compound & system & functional & remark & shortest vacancy–O distance after geometry optimization [Å] & shortest vacancy–N distance after geometry optimization [Å] & shortest vacancy–Al distance after geometry optimization [Å] & distance from the moved N to the nearest O (after relaxation) [Å] & distance from the moved N to the nearest Ir (after relaxation) [Å] \\
\hline
wurtzite-phase AlN (0001) layer between two grounded O-terminated IrO$_2$ (101) contacts & 8 cation planes thick, rutile IrO2 strained to fit the film, single domain, polarized from bottom to top, with one N moved from the film's outermost layer into the electrode at the top interface, one per 50 Å², neutral cell & r2SCAN+rVV10 & not checked against measurements; an electrode reconstructed; the vacancy moved or changed its form; the defect is spread over several sites & 0.51 & 2.98 & 1.91 & 2.41 & 1.84 \\